First-principles data

formula  system  method  smallest bond length r(Cu–O) to a ligand carboxyl group [Å]  maximum bond length d(Cu–O) to the ligand's carboxyl oxygen [Å]  r_min(Cu–O_water) [Å]  longest Cu–O(H2O) bond [Å]
neutral complex [Cu(C2O4)(H2O)4] in water  octahedral, doublet, ligand bound by 2 carboxyl O; ligand, in any protonation state: oxalate  B3LYP-D4/C-PCM with no outer waters  1.967  1.972  2.042  2.399